Calculated properties

| compound | symmetry | case | functional | remark | density of states within about 0.4 eV of the Fermi energy [states/eV per atom] |
|---|---|---|---|---|---|
| In7 Pd3 | Im$\bar{3}$m, no. 229 | +2.4% [001] uniaxial strain, lateral dimensions fixed | TM | doubtful | 0.301 |